Simulation summary

* Ga₂TeSSe [Cc, No. 9]: DFT (PBEsol) hole effective mass (harmonic mean over directions) 0.310 m_e, energy of mixing ΔE_mix (reference states: Ga₂S₂Se and Ga₂Te₂Se, both in space group Cc) 17.43 meV atom⁻¹
* molybdenum ditelluride [P2₁/m, No. 11], atomically thin sheet, thickness of 2 layers: PBE+D3(BJ) cleavage energy Ecl 0.61 J m-2
* rutile tungsten dioxide, nitrogen on the oxygen site (N(O)), 6.25% N substitution: r2SCAN meta-GGA mean density of states in a window of roughly ±0.4 eV centred on EF 0.300 states/eV per atom
* In5PAs3Sb [Cm], neutral Sb-on-As antisite (site 1 of 3), 30-atom cell: PBE0 theoretical largest spacing between adjacent energy levels near the Fermi level 0.697 eV, theoretical highest occupied to lowest unoccupied eigenvalue gap 0.697 eV
* Sn4TeS3Se4 [P3m1], sheet, 2 layers: HSE06@PBE electron affinity χ 5.09 eV
* Co₂AlSi₂ [P3̄m1, No. 164], (0001) face, 13.9 Å thick film: DFT (PBE) average distance from each atom to its closest neighbor 2.320 angstrom, slab thickness d between the centres of the outermost atoms 12.39 angstrom, shortest interatomic distance 2.254 angstrom
* CdZnS₂, (112̄0)-oriented slab, thickness ≈ 8 Å, indices referred to the ordered cell, Te substituted for the outermost S: HSE06@PBE ionization potential (IP) 6.46 eV
* Al₄Se₃S [P3m1, No. 156], arsenic on the sulfur site (As(S)), 25% As substitution: DFT-LDA (remark: doubtful) cell spin magnetic moment 0.997 Bohr magnetons